DFT results

trigonal ordered In0.5Ga0.5P (P3m1, no. 156), neutral point defect V_{In}, 36-atom cell, from the pure elements by GGA-PBEsol → E_form 3.57 eV
rhombohedral Sn2GeSe6 (R-3, no. 148) by PET-OMAD-S+D3(BJ) (machine-learned potential) → ΔEf -0.30 eV per atom
orthorhombic ordered GeTe0.5Se0.5 (Pmc21, no. 26), freestanding sheet, 3 layers by PBE0@PBE → computed min. direct gap 1.377 eV
TiNbSi4 (F222) by GGA-PBEsol → cell length a 4.782 angstrom, b 8.254 angstrom, length of lattice vector c 8.571 angstrom, density ρ 4.970 g cm⁻³, average nearest-neighbor distance ⟨dNN⟩ 2.533 angstrom, smallest interatomic separation 2.517 angstrom